Simulation summary

| Compound | Functional | Remark | Result | experiment |
|---|---|---|---|---|
| Fm3̄m Ag(100)/F4̄3m GaN(100) | r²SCAN+rVV10 with HSE06 band edges | this method failed a lab check: a barrier's change between two metals on one substrate | electron barrier height 0.959 eV; hole barrier height 2.05 eV | Ag on GaN: Schottky barrier for electrons 0.82 eV (n-type, I-V) |
| Nb5Si3 on Si(111) | r²SCAN with HSE06 band edges | - | electron barrier height 0.338 eV; hole barrier height 0.781 eV | - |
| P-3m1 Sb2Te(0001) on R-3m KLaO2(10-14), fit 2 | r²SCAN+rVV10 with HSE06 band edges | this method failed a lab check: a barrier's change between two metals on one substrate | electron barrier height 3.87 eV; hole barrier height 1.26 eV | - |
| ZrSiS/1L GaS contact | r²SCAN+rVV10 with HSE06 band edges | this method failed a lab check: a barrier's change between two contacts, against spectra | electron barrier height 1.26 eV; hole barrier height 2.01 eV | - |
| Fm3̄m Au(111)/Pnma InSbS₃(001) | r²SCAN+rVV10 with HSE06 band edges | this method failed a lab check: a barrier's change between two metals on one substrate | electron barrier height 0.490 eV; hole barrier height 1.66 eV | - |
| Pm-3m LaB6(111) on P63/mmc MgMoN2(0001) | r²SCAN+rVV10 with HSE06 band edges | this method failed a lab check: a barrier's change between two metals on one substrate | electron barrier height 1.49 eV; hole barrier height -0.215 eV | - |
| amorphous Al0.9Y0.1O1.5 on GaN | r²SCAN with hybrid band edges | a learned potential made the glass; this method failed a lab check: barrier for electrons | conduction-edge offset (barrier for electrons) 2.45 eV | - |
| Bi(0001) on Sc2O3(110) (bixbyite structure) | r²SCAN+rVV10 with HSE06 band edges | - | electron barrier height 2.89 eV | - |
| Pm3̄m SrHg(110)/R3m GeTe(112̄0) | r²SCAN+rVV10 with HSE06 band edges | this method failed a lab check: a barrier's change between two metals on one substrate | electron barrier height 0.436 eV | - |
| Pm-3m TbMg(110) on R-3 La4Ti3O12(10-14), fit 4 | r²SCAN+rVV10 with HSE06 band edges | this method failed a lab check: a barrier's change between two metals on one substrate; 4f levels left out | electron barrier height 0.396 eV; hole barrier height 4.10 eV | - |
| Zn(101̄0)/1L GaS contact | r²SCAN+rVV10 with HSE06 band edges | this method failed a lab check: a barrier's change between two contacts, against spectra | electron barrier height 0.700 eV; hole barrier height 2.57 eV | - |
| Fm-3m Ir2P(110) on Fd-3m MgAl2O4(110) | r²SCAN+rVV10 with HSE06 band edges | this method failed a lab check: a barrier's change between two metals on one substrate | electron barrier height 4.22 eV; hole barrier height 3.05 eV | - |
| Pm3̄n Nb₃Te(100)/Pnma Sb₂S₃(100) | r²SCAN+rVV10 with HSE06 band edges | this method failed a lab check: a barrier's change between two metals on one substrate | electron barrier height 0.602 eV; hole barrier height 1.18 eV | - |
| Fm-3m Pt(110) on F-43m AlP(110) | r²SCAN+rVV10 with HSE06 band edges | this method failed a lab check: a barrier's change between two metals on one substrate | electron barrier height 0.840 eV; hole barrier height 1.43 eV | - |
| Fm3̄m Pd(111)/R3m ZrCl₂(0001) | r²SCAN+rVV10 with HSE06 band edges | this method failed a lab check: a barrier's change between two metals on one substrate | electron barrier height 1.15 eV; hole barrier height 0.214 eV | - |
| Pm3̄m TiIr₃(100)/P6₃/mmc GaSe(0001) | r²SCAN+rVV10 with HSE06 band edges | this method failed a lab check: a barrier's change between two metals on one substrate | electron barrier height 0.664 eV; hole barrier height 1.13 eV | - |
| P6₃/mmc Ti(101̄1)/Imma Zn₂SnO₄(101) [spinel (111)] | r²SCAN+rVV10 with HSE06 band edges | this method failed a lab check: a barrier's change between two metals on one substrate | electron barrier height -0.324 eV; hole barrier height 3.14 eV | - |
| La contact to CdTe(001) | r²SCAN with HSE06 band edges | this method failed a lab check: a barrier's change between two contacts on one III–V crystal; this method failed a lab check: a barrier's change between two nitrides or other such compounds on Si or Ge | electron barrier height -0.212 eV; hole barrier height 1.46 eV | - |
| I4/mcm Mo₅Si₃(101)/Cm ScAl₃N₄(010) [wurtzite (11-20)] | r²SCAN+rVV10 with HSE06 band edges | this method failed a lab check: a barrier's change between two metals on one substrate | electron barrier height 2.09 eV; hole barrier height 2.95 eV | - |
| P4/mmm TiAlN₂(001) [rock salt (100)]/Pmn2₁ Ag₃PS₄(100) | r²SCAN+rVV10 with HSE06 band edges | this method failed a lab check: a barrier's change between two metals on one substrate | electron barrier height 0.523 eV; hole barrier height 1.77 eV | - |
| 4H-SiC channel with an amorphous La₀.₉Ca₀.₁O₁.₄₅ dielectric | r²SCAN with hybrid band edges | a learned potential made the glass; this method failed a lab check: barrier for electrons | conduction-edge offset (barrier for electrons) -0.260 eV | - |
| Fm3̄m Au(100)/Cc Ga₂Se₃(010) | r²SCAN+rVV10 with HSE06 band edges | this method failed a lab check: a barrier's change between two metals on one substrate | electron barrier height 1.12 eV; hole barrier height 0.941 eV | - |
| Fm3̄m Al(111)/R3m InGaZnO₄(112̄0) | r²SCAN+rVV10 with HSE06 band edges | this method failed a lab check: a barrier's change between two metals on one substrate | electron barrier height -0.145 eV; hole barrier height 3.13 eV | - |
| Im3̄m Nb(110)/Pnma Cs₂S(001) | r²SCAN+rVV10 with HSE06 band edges | this method failed a lab check: a barrier's change between two metals on one substrate | electron barrier height 0.704 eV; hole barrier height 2.51 eV | - |
| Fd3̄m LiGa(111)/Ibam SiS₂(100) | r²SCAN+rVV10 with HSE06 band edges | this method failed a lab check: a barrier's change between two metals on one substrate | electron barrier height 0.344 eV; hole barrier height 3.53 eV | - |
| R32 Ni3S2(10-11) on P-42m AgIn5Se8(001) | r²SCAN+rVV10 with HSE06 band edges | this method failed a lab check: a barrier's change between two metals on one substrate | electron barrier height -0.141 eV; hole barrier height 1.32 eV | - |
| I4/m Ti5Se4(110) on Pmc21 InGaN2(110) [wurtzite (10-10)] | r²SCAN+rVV10 with HSE06 band edges | this method failed a lab check: a barrier's change between two metals on one substrate | electron barrier height -0.161 eV; hole barrier height 1.76 eV | - |
| Pm-3m RuAl(100) on I-4 Cu2ZnGeTe4(001) | r²SCAN+rVV10 with HSE06 band edges | this method failed a lab check: a barrier's change between two metals on one substrate | electron barrier height 0.0978 eV; hole barrier height 0.292 eV | - |
| Pm-3m TmAu(111) on P-3m1 BaMg2Sb2(0001), fit 2 | r²SCAN+rVV10 with HSE06 band edges | this method failed a lab check: a barrier's change between two metals on one substrate; 4f levels left out | electron barrier height 0.644 eV; hole barrier height 0.522 eV | - |
| P63/mmc La(0001) on I41/amd HfSiO4(100), fit 2 | r²SCAN+rVV10 with HSE06 band edges | this method failed a lab check: a barrier's change between two metals on one substrate | electron barrier height 1.72 eV; hole barrier height 5.57 eV | - |
| Fm-3m Au(111) on R-3 CaMgC2O6(21-34) | r²SCAN+rVV10 with HSE06 band edges | this method failed a lab check: a barrier's change between two metals on one substrate | electron barrier height 3.80 eV; hole barrier height 3.39 eV | - |
| P6₃/mcm Zr₅Al₃C(101̄0)/Fd3̄m ZnGa₂O₄(110) | r²SCAN+rVV10 with HSE06 band edges | this method failed a lab check: a barrier's change between two metals on one substrate | electron barrier height 0.206 eV; hole barrier height 4.21 eV | - |